Computed values

evGW0@r2SCAN predicts that MgO (Pm-3n) has a calculated bandgap of 5.62 eV. As measured, MgO (NaCl type, Fm-3m) has a band gap of 8.0 eV.
GGA-PBEsol gives TaNbPt2Pd8 (C2/m) (uniaxial strain ∥ [100]: +1.5%) a calculated bandgap of 0.00 eV.
HSE gives Cd2Hg2Se3Te (Pm) a calculated bandgap of 0.21 eV.
HSE gives LaZnAs (P3m1) a calculated bandgap of 0.00 eV.